Relaxed structures from a DFT study of a free-standing (-111) film of 6 cation layers cut from monoclinic (P21/c) HfO2; with 2 H2O taken up on each face, doped with 1 La for Hf and 1 interstitial H per 44 Å² cell

They can include metastable forms, forms that only their symmetry keeps from distorting, and reference structures, such as a clean host or a free molecule. Many lattices were held, and may come from another functional. Learned potentials proposed many of the starting structures, and made any amorphous part.

A film (9 H, 23 Hf, 1 La and 52 O atoms), relaxed in r2SCAN+rVV10:
85
Lattice="6.6928 0 0 3.2212 6.5086 0 0 0 35.9" pbc="T T F"
H 1.495 0.829 6.989
H 4.956 0.227 7.14
H 3.743 1.222 7.19
O 4.753 1.169 7.236
O 2.155 1.265 7.535
H 8.356 3.452 7.769
O 8.407 4.318 8.207
O 5.474 3.617 8.758
O 0.117 0.083 8.923
Hf 3.564 4.5 9.31
Hf 5.31 1.588 9.4
O 3.364 2.468 9.46
O 7.167 6.484 9.549
Hf 2.015 0.911 9.586
Hf 6.969 4.498 9.885
O 7.261 2.328 10.177
O 5.062 5.432 10.466
O 8.934 4.627 10.79
O 5.11 1.846 11.429
O 2.295 1.159 11.816
O 6.78 4.249 12.011
Hf 7.027 2.05 12.321
O 0.141 0.031 12.53
Hf 5.29 5.668 12.616
Hf 8.753 4.98 12.794
O 4.001 4.084 12.857
Hf 3.81 2.065 13.01
O 7.258 6.386 13.35
O 1.828 2.982 13.549
O 5.738 2.202 13.908
O 5.096 6.037 14.613
O 9.004 5.252 14.97
O 3.573 1.838 15.158
Hf 7.029 6.162 15.49
O 6.835 4.136 15.625
Hf 2.078 3.243 15.738
Hf 5.543 2.573 15.907
O 7.474 1.686 16.03
Hf 3.801 6.172 16.188
O 4.051 3.983 16.487
O 5.303 0.576 16.7
O 5.741 6.293 17.073
O 1.882 3.636 17.728
O 5.788 2.845 18.111
O 3.573 5.948 18.323
Hf 3.818 3.76 18.625
O 3.621 1.736 18.795
Hf 5.547 0.851 18.906
Hf 2.334 0.162 19.062
O 7.479 5.794 19.158
Hf 7.285 3.779 19.31
O 0.84 1.583 19.625
O 5.314 4.678 19.842
O 2.519 3.915 20.187
O 5.37 1.171 20.919
O 2.584 0.429 21.271
O 7.061 3.534 21.448
Hf 7.328 1.344 21.717
O 3.643 5.838 22.001
Hf 5.555 4.915 22.063
O 4.244 3.343 22.242
Hf 2.323 4.258 22.199
Hf 4.066 1.337 22.546
O 7.499 5.673 22.832
O 2.084 2.244 23.004
O 6.047 1.575 23.353
H 6.659 1.196 24.073
O 5.371 5.052 24.089
O 2.511 4.468 24.293
O 3.791 1.083 24.673
Hf 7.299 5.423 25.007
O 0.909 0.909 25.2
Hf 2.273 2.482 25.232
Hf 3.945 5.393 25.534
O 7.244 3.502 25.653
La 5.611 1.955 26.238
O 3.841 3.481 26.261
O 8.785 6.087 26.256
O 5.79 5.645 26.591
H 2.612 0.02 27.021
O 2.314 1.718 27.283
H 2.83 2.376 27.761
H 1.035 1.565 28.089
O 6.768 1.528 28.465
H 6.675 0.682 28.911

A film (9 H, 23 Hf, 1 La and 52 O atoms), relaxed in r2SCAN+rVV10:
85
Lattice="6.6928 0 0 3.2212 6.5086 0 0 0 35.4" pbc="T T F"
H 1.525 0.748 7.022
H 4.986 0.15 7.177
H 3.77 1.143 7.223
O 4.781 1.092 7.268
O 2.185 1.185 7.567
H 1.687 3.387 7.797
O 8.432 4.252 8.24
O 5.501 3.548 8.787
O 0.143 0.013 8.955
Hf 3.592 4.431 9.34
Hf 5.337 1.519 9.431
O 3.39 2.398 9.488
Hf 2.042 0.841 9.618
O 7.194 6.416 9.585
Hf 6.995 4.429 9.917
O 7.288 2.259 10.207
O 5.089 5.362 10.498
O 2.269 4.555 10.821
O 5.136 1.782 11.459
O 2.321 1.092 11.847
O 6.807 4.181 12.042
Hf 7.053 1.983 12.352
Hf 5.317 5.6 12.647
O 3.389 6.471 12.556
Hf 8.779 4.914 12.824
O 4.028 4.017 12.892
Hf 3.835 1.998 13.041
O 7.284 6.32 13.38
O 1.854 2.916 13.579
O 5.764 2.132 13.938
O 5.121 5.977 14.643
O 9.029 5.188 15
O 3.598 1.774 15.188
Hf 7.055 6.098 15.52
O 6.86 4.071 15.649
Hf 2.103 3.18 15.768
Hf 5.568 2.51 15.935
O 0.807 1.623 16.064
Hf 3.826 6.109 16.218
O 4.076 3.919 16.515
O 5.329 0.512 16.729
O 5.767 6.224 17.105
O 1.907 3.579 17.757
O 5.813 2.784 18.139
O 3.598 5.886 18.354
Hf 3.844 3.699 18.653
O 3.644 1.674 18.817
Hf 5.571 0.791 18.935
Hf 2.359 0.101 19.093
O 7.505 5.733 19.192
Hf 7.31 3.718 19.339
O 0.864 1.523 19.654
O 5.339 4.617 19.872
O 2.546 3.848 20.217
O 5.391 1.122 20.944
O 2.611 0.37 21.3
O 7.087 3.477 21.479
Hf 0.659 1.287 21.748
O 3.667 5.778 22.018
Hf 5.58 4.861 22.094
Hf 2.351 4.198 22.223
O 4.272 3.291 22.28
Hf 4.094 1.284 22.575
O 7.531 5.616 22.855
O 2.115 2.187 23.029
O 6.064 1.51 23.372
H 6.677 1.119 24.095
O 5.403 5.021 24.122
O 2.541 4.423 24.323
O 3.82 1.011 24.715
Hf 7.339 5.375 25.01
O 0.919 0.81 25.177
Hf 2.291 2.404 25.263
O 7.235 3.442 25.579
Hf 3.964 5.302 25.565
La 5.694 1.87 26.314
O 3.88 3.371 26.271
O 8.816 6.001 26.323
O 5.814 5.584 26.676
H 5.751 6.503 27.048
O 2.076 1.669 27.255
H 6.104 4.304 27.844
H 2.619 2.192 27.853
O 6.243 3.442 28.318
H 7.202 3.356 28.378

A film (9 H, 23 Hf, 1 La and 52 O atoms), relaxed in r2SCAN+rVV10:
85
Lattice="6.6928 0 0 3.2212 6.5086 0 0 0 35" pbc="T T F"
H 1.541 0.741 6.982
H 5.007 0.148 7.14
H 3.79 1.139 7.181
O 4.8 1.09 7.228
O 2.202 1.179 7.526
H 1.702 3.392 7.755
O 8.449 4.255 8.199
O 5.518 3.55 8.747
O 0.16 0.014 8.915
Hf 3.609 4.432 9.299
Hf 5.353 1.52 9.393
O 3.407 2.398 9.442
Hf 2.058 0.843 9.577
O 7.213 6.417 9.551
Hf 7.013 4.429 9.877
O 7.304 2.26 10.168
O 5.106 5.363 10.457
O 2.288 4.549 10.782
O 5.151 1.794 11.421
O 2.337 1.098 11.807
O 6.824 4.184 12.003
Hf 7.069 1.986 12.315
O 3.403 6.473 12.508
Hf 5.334 5.605 12.601
Hf 8.796 4.914 12.785
O 4.048 4.023 12.86
Hf 3.85 2.004 13.005
O 7.301 6.325 13.334
O 1.871 2.919 13.545
O 5.782 2.126 13.904
O 5.135 6 14.594
O 9.048 5.195 14.957
O 3.611 1.786 15.153
Hf 7.075 6.108 15.47
O 6.876 4.079 15.587
Hf 2.116 3.192 15.745
Hf 5.579 2.531 15.899
O 0.827 1.637 16.059
Hf 3.847 6.113 16.168
O 4.08 3.93 16.484
O 5.346 0.524 16.672
O 5.791 6.204 17.053
O 1.911 3.642 17.737
O 5.821 2.823 18.09
O 3.615 5.905 18.312
Hf 3.837 3.713 18.641
O 3.657 1.69 18.759
Hf 5.608 0.821 18.851
Hf 2.364 0.119 19.032
O 7.523 5.773 19.218
Hf 7.305 3.745 19.327
O 0.935 1.585 19.567
O 5.323 4.622 19.851
O 2.557 3.845 20.258
O 5.528 1.267 20.802
O 2.437 0.312 21.195
O 7.046 3.515 21.451
Hf 0.677 1.336 21.696
Hf 5.529 4.914 22.085
O 3.513 5.913 22.145
Hf 2.319 4.231 22.273
O 4.234 3.507 22.419
La 4.083 1.271 22.545
O 7.471 5.43 22.997
O 1.977 2.281 23.114
O 6.176 1.761 23.62
H 6.768 2.519 23.793
O 5.36 5.341 24.15
O 2.559 4.428 24.526
O 3.874 1.01 24.992
Hf 7.337 5.34 25.106
Hf 2.396 2.461 25.418
O 7.111 3.359 25.409
Hf 4.068 5.363 25.645
O 1.044 0.91 25.672
Hf 5.754 1.74 25.774
O 4.291 3.289 26.09
O 8.857 6.203 26.274
O 5.912 5.45 26.798
H 5.991 6.298 27.256
O 2.146 2.411 27.484
O 6.324 2.337 27.813
H 7.362 2.361 27.822
H 6.058 3.271 27.845
H 2.781 2.894 28.018

A film (9 H, 23 Hf, 1 La and 52 O atoms), relaxed in r2SCAN+rVV10:
85
Lattice="6.6928 0 0 3.2212 6.5086 0 0 0 35.1" pbc="T T F"
H 1.547 0.86 7.002
H 5.005 0.251 7.149
H 3.795 1.25 7.203
O 4.805 1.194 7.247
O 2.206 1.296 7.549
H 1.719 3.465 7.785
O 8.461 4.332 8.224
O 5.527 3.634 8.771
O 0.172 0.101 8.934
Hf 3.618 4.518 9.325
Hf 5.365 1.605 9.412
O 3.419 2.486 9.479
Hf 2.07 0.929 9.598
O 7.219 6.501 9.555
Hf 7.024 4.516 9.898
O 7.315 2.345 10.192
O 5.116 5.45 10.479
O 8.987 4.652 10.804
O 5.163 1.855 11.441
O 2.347 1.173 11.828
O 6.833 4.265 12.023
Hf 7.079 2.066 12.334
O 0.196 0.048 12.558
Hf 5.344 5.682 12.625
Hf 8.804 4.996 12.812
O 4.051 4.1 12.862
Hf 3.86 2.081 13.023
O 7.307 6.402 13.367
O 1.88 2.998 13.562
O 5.785 2.232 13.914
O 5.155 6.029 14.63
O 9.049 5.266 14.991
O 3.623 1.847 15.17
Hf 7.071 6.175 15.51
O 6.888 4.153 15.651
Hf 2.128 3.253 15.764
Hf 5.59 2.602 15.911
O 7.514 1.693 16.025
Hf 3.868 6.172 16.2
O 4.094 3.99 16.497
O 5.356 0.59 16.715
O 5.787 6.335 17.103
O 1.935 3.61 17.755
O 5.817 2.858 18.105
O 3.617 5.92 18.322
Hf 3.855 3.751 18.673
Hf 5.621 0.861 18.809
O 3.677 1.727 18.874
Hf 2.358 0.156 19.121
O 7.528 5.785 19.121
Hf 7.344 3.764 19.351
O 0.806 1.572 19.588
O 5.363 4.663 19.86
O 2.565 3.915 20.241
H 7.919 6.494 20.787
O 5.231 0.784 20.962
O 2.721 0.273 21.364
O 7.17 3.646 21.479
La 7.315 1.306 22.034
O 4.351 3.174 22.141
Hf 5.617 4.828 22.159
O 3.713 5.601 22.17
Hf 2.434 4.142 22.322
Hf 4.046 1.256 22.806
O 7.618 5.596 23.036
O 2.315 2.252 23.302
O 5.811 1.693 23.711
O 5.438 5.065 24.188
O 2.593 4.379 24.548
O 3.799 0.906 24.937
Hf 7.388 5.287 25.146
O 1.025 0.822 25.416
Hf 2.396 2.395 25.492
O 7.198 3.319 25.621
Hf 5.767 1.706 25.714
Hf 4.093 5.305 25.673
O 4.272 3.205 26.16
O 8.886 6.175 26.293
O 5.903 5.507 26.79
H 5.932 6.394 27.201
O 2.266 1.833 27.511
H 7.385 1.954 27.899
O 6.377 2.064 27.883
H 6.237 3.016 27.988
H 2.916 2.23 28.098

A film (9 H, 23 Hf, 1 La and 52 O atoms), relaxed in r2SCAN+rVV10:
85
Lattice="6.6928 0 0 3.2212 6.5086 0 0 0 35.3" pbc="T T F"
H 1.561 0.825 6.986
H 5.021 0.217 7.135
H 3.81 1.214 7.186
O 4.82 1.159 7.231
O 2.221 1.261 7.532
H 1.732 3.437 7.764
O 8.475 4.304 8.203
O 5.542 3.604 8.75
O 0.185 0.071 8.917
Hf 3.633 4.488 9.303
Hf 5.377 1.575 9.396
O 3.432 2.456 9.458
O 7.234 6.472 9.542
Hf 2.083 0.9 9.581
Hf 7.038 4.485 9.878
O 7.328 2.315 10.173
O 5.131 5.419 10.459
O 2.309 4.615 10.783
O 5.177 1.833 11.425
O 2.361 1.147 11.811
O 6.848 4.235 12.004
Hf 7.093 2.037 12.319
O 0.208 0.017 12.525
Hf 5.358 5.655 12.604
O 4.069 4.07 12.846
Hf 8.821 4.964 12.788
Hf 3.875 2.054 13.007
O 7.326 6.373 13.342
O 1.895 2.968 13.548
O 5.803 2.189 13.905
O 5.163 6.022 14.601
O 9.073 5.233 14.963
O 3.636 1.829 15.155
Hf 7.099 6.149 15.475
O 6.904 4.124 15.618
Hf 2.142 3.231 15.751
Hf 5.606 2.569 15.904
O 0.848 1.673 16.038
Hf 3.873 6.153 16.174
O 4.11 3.967 16.498
O 5.371 0.563 16.678
O 5.812 6.276 17.055
O 1.944 3.636 17.748
O 5.849 2.839 18.101
O 3.644 5.935 18.314
Hf 3.863 3.74 18.652
O 3.692 1.723 18.83
Hf 5.638 0.843 18.861
Hf 2.394 0.14 19.043
O 7.541 5.791 19.177
Hf 7.334 3.769 19.336
O 0.968 1.607 19.594
O 5.355 4.644 19.854
O 2.571 3.931 20.257
O 5.576 1.179 20.833
O 2.466 0.303 21.219
O 7.075 3.513 21.457
Hf 0.713 1.333 21.717
Hf 5.56 4.906 22.113
O 4.249 3.488 22.323
Hf 2.352 4.238 22.285
O 3.567 5.925 22.263
La 4.125 1.26 22.566
O 7.507 5.42 23.033
O 2.011 2.284 23.131
O 6.177 1.881 23.635
H 6.817 2.595 23.781
O 5.422 5.174 24.187
O 2.584 4.378 24.554
O 3.936 0.97 24.985
Hf 7.373 5.307 25.161
Hf 2.431 2.406 25.422
O 1.06 0.854 25.506
O 7.187 3.332 25.623
Hf 4.106 5.318 25.659
Hf 5.799 1.727 25.79
O 4.311 3.239 26.133
O 8.903 6.175 26.321
O 5.92 5.547 26.789
H 5.958 6.438 27.177
O 2.28 2.019 27.486
H 7.515 1.979 27.847
O 6.479 1.856 27.893
H 2.898 2.519 28.027
H 6.334 1.001 28.314

A film (9 H, 23 Hf, 1 La and 52 O atoms), relaxed in r2SCAN+rVV10:
85
Lattice="6.6928 0 0 3.2212 6.5086 0 0 0 35.1" pbc="T T F"
H 1.742 0.479 7.018
H 5.216 0.042 7.27
H 3.946 0.97 7.253
O 4.961 0.976 7.32
O 2.391 0.917 7.573
H 1.779 3.434 7.827
O 8.553 4.272 8.304
O 5.631 3.526 8.848
O 3.494 6.471 9.026
Hf 3.716 4.389 9.421
Hf 5.464 1.488 9.46
O 3.511 2.34 9.451
Hf 2.188 0.763 9.631
O 7.349 6.381 9.69
Hf 7.116 4.404 9.997
O 7.439 2.224 10.187
O 5.218 5.311 10.581
O 2.409 4.46 10.911
O 5.278 1.827 11.496
O 2.464 1.046 11.834
O 6.915 4.127 12.114
Hf 7.272 1.969 12.274
O 3.5 6.443 12.531
Hf 5.414 5.576 12.78
Hf 8.882 4.903 12.923
Hf 3.949 1.946 13.054
O 4.209 3.982 13.117
O 7.346 6.291 13.394
O 2.027 2.871 13.459
O 6.062 1.9 14.037
H 6.147 0.94 14.182
O 5.114 6.22 14.745
O 9.062 5.365 15.033
O 3.922 1.702 15.167
O 6.665 4.086 15.602
Hf 7.038 6.094 15.688
La 2.122 3.032 15.911
Hf 5.539 2.541 16.259
Hf 3.798 6.068 16.443
O 7.293 1.554 16.524
O 4.137 3.985 16.797
O 5.211 0.411 17.011
O 5.758 6.259 17.271
O 8.544 3.796 18.074
O 5.76 2.821 18.371
O 3.59 5.937 18.592
O 3.575 1.722 18.934
Hf 3.769 3.759 18.933
Hf 5.531 0.811 19.151
Hf 2.304 0.175 19.319
Hf 7.264 3.76 19.601
O 7.443 5.81 19.551
O 0.801 1.579 19.904
O 5.283 4.67 20.105
O 2.506 3.82 20.514
O 5.31 1.291 21.14
O 2.532 0.464 21.506
O 7.021 3.56 21.751
Hf 7.247 1.377 22.055
O 3.572 5.861 22.173
Hf 5.525 4.972 22.277
Hf 2.289 4.284 22.484
O 4.23 3.422 22.598
Hf 4.03 1.397 22.742
O 7.491 5.713 23.06
O 2.069 2.274 23.261
O 5.948 1.559 23.64
O 5.329 5.371 24.276
O 2.515 4.534 24.611
O 3.793 1.129 24.899
Hf 7.3 5.471 25.186
Hf 2.344 2.543 25.486
O 7.096 3.479 25.486
O 0.996 0.993 25.641
Hf 5.74 1.867 25.667
Hf 4.014 5.467 25.765
O 4.245 3.376 26.142
O 8.796 6.345 26.316
O 5.869 5.632 26.865
H 5.928 6.491 27.316
O 2.192 2.242 27.54
O 6.29 2.312 27.825
H 7.301 2.27 27.876
H 6.074 3.252 27.912
H 2.851 2.684 28.082

A film (9 H, 23 Hf, 1 La and 52 O atoms), relaxed in r2SCAN+rVV10:
85
Lattice="6.6928 0 0 3.2212 6.5086 0 0 0 35.1" pbc="T T F"
H 1.727 0.634 7.001
H 5.193 0.136 7.221
H 3.944 1.091 7.23
O 4.958 1.073 7.291
O 2.376 1.073 7.557
H 1.807 3.451 7.834
O 8.567 4.301 8.295
O 5.641 3.577 8.844
O 0.287 0.021 8.998
Hf 5.475 1.541 9.443
Hf 3.723 4.446 9.411
O 3.527 2.401 9.47
Hf 2.201 0.825 9.611
O 7.349 6.43 9.629
Hf 7.131 4.458 9.987
O 7.45 2.276 10.186
O 5.227 5.374 10.564
O 2.414 4.547 10.899
O 5.288 1.828 11.482
O 2.489 1.088 11.821
O 6.928 4.189 12.102
Hf 7.275 1.986 12.265
O 3.508 6.508 12.565
Hf 5.43 5.643 12.746
Hf 8.901 4.954 12.926
Hf 3.982 2 13.053
O 4.201 4.047 13.061
O 7.359 6.333 13.407
O 2.043 2.902 13.454
O 6.049 2.237 13.975
H 6.27 3.175 14.199
O 5.134 6.198 14.747
O 9.048 5.313 15.06
O 3.95 1.695 15.17
O 6.653 4.064 15.605
Hf 7.058 6.088 15.673
La 2.131 3.008 15.912
Hf 5.525 2.481 16.319
Hf 3.811 6.049 16.414
O 7.295 1.531 16.509
O 4.142 3.96 16.813
O 5.209 0.399 17.026
O 5.767 6.245 17.265
O 8.539 3.754 18.085
O 5.762 2.785 18.399
O 3.594 5.914 18.585
Hf 3.765 3.738 18.943
O 3.581 1.697 18.952
Hf 5.535 0.774 19.175
Hf 2.307 0.146 19.315
Hf 7.266 3.73 19.618
O 7.443 5.779 19.557
O 0.806 1.546 19.92
O 5.283 4.645 20.114
O 2.505 3.805 20.527
O 5.316 1.25 21.159
O 2.537 0.433 21.52
O 7.023 3.529 21.766
Hf 7.255 1.344 22.071
O 3.577 5.83 22.195
Hf 5.528 4.943 22.291
Hf 2.294 4.251 22.501
O 4.234 3.389 22.603
Hf 4.034 1.364 22.758
O 7.496 5.681 23.077
O 2.074 2.242 23.277
O 5.953 1.531 23.656
O 5.335 5.333 24.292
O 2.521 4.5 24.629
O 3.798 1.095 24.915
Hf 7.305 5.437 25.203
Hf 2.35 2.509 25.505
O 7.103 3.445 25.509
O 1.002 0.958 25.656
Hf 5.747 1.833 25.683
Hf 4.021 5.433 25.781
O 4.251 3.343 26.161
O 8.802 6.312 26.332
O 5.875 5.601 26.882
H 5.932 6.461 27.331
O 2.201 2.2 27.558
O 6.296 2.275 27.846
H 7.306 2.231 27.897
H 6.083 3.216 27.931
H 2.861 2.641 28.099

A film (9 H, 23 Hf, 1 La and 52 O atoms), relaxed in r2SCAN+rVV10:
85
Lattice="6.6928 0 0 3.2212 6.5086 0 0 0 35" pbc="T T F"
H 1.714 0.339 6.984
H 3.925 0.862 7.213
O 4.937 0.889 7.286
H 8.426 6.465 7.267
O 2.373 0.765 7.537
H 1.734 3.447 7.778
O 8.516 4.272 8.273
O 5.598 3.499 8.811
O 3.455 6.435 9.01
Hf 5.427 1.458 9.42
O 3.464 2.306 9.364
Hf 3.684 4.355 9.398
Hf 2.152 0.729 9.589
O 7.32 6.354 9.691
Hf 7.084 4.374 9.96
O 7.406 2.195 10.147
O 5.193 5.279 10.542
O 2.384 4.395 10.899
O 5.23 1.827 11.431
O 2.412 1.043 11.805
O 6.889 4.106 12.086
Hf 7.22 1.949 12.237
O 3.49 6.406 12.488
Hf 5.395 5.538 12.734
Hf 8.843 4.869 12.914
Hf 3.867 1.928 13.015
O 4.179 3.942 13.065
O 7.343 6.31 13.357
O 1.954 2.85 13.539
O 5.923 1.785 13.893
H 6.068 0.834 14.054
O 5.176 5.983 14.721
O 9.207 5.387 14.947
O 3.61 1.764 15.148
O 7.143 4.173 15.304
Hf 7.101 6.175 15.631
Hf 2.16 3.202 15.849
La 5.613 2.745 16.121
O 1.032 1.611 16.249
Hf 3.863 6.145 16.363
O 3.842 4.049 16.746
O 5.357 0.432 16.906
O 5.831 6.004 17.236
O 8.405 3.664 17.874
O 5.673 2.842 18.476
O 3.59 5.96 18.53
O 3.531 1.699 18.819
Hf 3.713 3.757 18.855
Hf 5.508 0.818 19.097
Hf 2.284 0.16 19.26
Hf 7.214 3.766 19.53
O 7.44 5.798 19.485
O 0.78 1.574 19.848
O 5.233 4.689 20.062
O 2.46 3.826 20.41
O 5.278 1.269 21.086
O 2.507 0.457 21.437
O 6.99 3.552 21.678
Hf 7.216 1.368 21.986
O 3.538 5.854 22.113
Hf 5.491 4.964 22.207
Hf 2.257 4.276 22.409
O 4.191 3.412 22.513
Hf 4 1.387 22.68
O 7.46 5.702 22.992
O 2.037 2.267 23.19
O 5.917 1.559 23.576
O 5.296 5.365 24.208
O 2.485 4.526 24.535
O 3.76 1.119 24.834
Hf 7.268 5.46 25.115
Hf 2.313 2.537 25.418
O 7.066 3.47 25.413
O 0.967 0.986 25.581
Hf 5.711 1.859 25.601
Hf 3.983 5.459 25.695
O 4.214 3.369 26.07
O 8.765 6.334 26.245
O 5.838 5.617 26.798
H 5.901 6.471 27.255
O 2.153 2.265 27.474
O 6.255 2.315 27.758
H 7.267 2.281 27.809
H 6.033 3.254 27.838
H 2.812 2.707 28.016

A film (9 H, 23 Hf, 1 La and 52 O atoms), relaxed in r2SCAN+rVV10:
85
Lattice="6.6928 0 0 3.2212 6.5086 0 0 0 35" pbc="T T F"
H 1.698 0.555 7.007
H 5.152 0.045 7.185
H 3.901 1.004 7.22
O 4.919 0.982 7.266
O 2.349 1.003 7.552
H 1.791 3.362 7.779
O 8.552 4.213 8.238
O 5.627 3.493 8.783
O 3.49 6.449 8.958
Hf 3.713 4.361 9.342
Hf 5.466 1.454 9.402
O 3.514 2.321 9.434
Hf 2.171 0.764 9.617
O 7.336 6.351 9.628
Hf 7.119 4.362 9.93
O 7.414 2.193 10.179
O 5.207 5.283 10.518
O 2.407 4.447 10.834
O 5.259 1.782 11.44
O 2.459 1.019 11.816
O 6.915 4.128 12.041
Hf 7.188 1.925 12.331
O 3.488 6.407 12.462
Hf 5.415 5.557 12.657
Hf 8.882 4.883 12.829
Hf 4.003 1.936 13.004
O 4.176 3.987 13.047
O 2.028 2.855 13.41
O 7.329 6.246 13.373
O 5.99 2.049 13.989
O 5.095 6.198 14.685
O 9.038 5.261 14.997
O 3.872 1.639 15.129
Hf 7.058 6.059 15.549
O 6.674 4.082 15.636
La 2.095 2.936 15.754
Hf 5.548 2.488 16.021
Hf 3.817 6.029 16.282
O 7.251 1.523 16.569
O 4.099 3.922 16.727
O 5.19 0.295 16.965
O 5.745 6.217 17.199
H 8.342 4.892 17.797
O 8.473 3.939 17.964
O 5.751 2.834 18.348
O 3.578 5.897 18.541
O 3.531 1.747 18.822
Hf 3.844 3.763 18.843
Hf 5.544 0.823 19.023
Hf 2.305 0.171 19.183
O 7.433 5.796 19.449
Hf 7.183 3.736 19.614
O 0.808 1.587 19.812
O 5.284 4.661 20.064
O 2.486 3.812 20.405
O 5.315 1.269 21.042
O 2.528 0.448 21.43
O 7.007 3.543 21.696
Hf 7.251 1.346 21.969
O 3.574 5.844 22.112
Hf 5.519 4.979 22.226
Hf 2.299 4.259 22.388
O 4.233 3.406 22.507
Hf 4.037 1.379 22.645
O 7.495 5.695 22.978
O 2.071 2.26 23.172
O 5.953 1.541 23.552
O 5.333 5.361 24.212
O 2.522 4.523 24.53
O 3.798 1.115 24.811
Hf 7.308 5.458 25.105
Hf 2.349 2.529 25.397
O 7.099 3.465 25.395
O 0.999 0.979 25.561
Hf 5.745 1.855 25.58
Hf 4.013 5.454 25.698
O 4.249 3.361 26.059
O 8.799 6.333 26.242
O 5.875 5.615 26.792
H 5.941 6.47 27.247
O 2.191 2.247 27.454
O 6.291 2.306 27.74
H 7.302 2.269 27.791
H 6.072 3.246 27.821
H 2.853 2.687 27.993
